LAK on r2SCAN geometries gives a Ga atom (bonded to 4 O at 1.84 to 1.88 Å) in amorphous InGaZnO4 of low density (5.24 g/cm³) (defect-free, quenched sample 8) (remark: such values missed their lab check; a learned potential made the glass) a quadrupole interaction constant C_Q of the ⁷¹Ga nucleus of 11.1 MHz.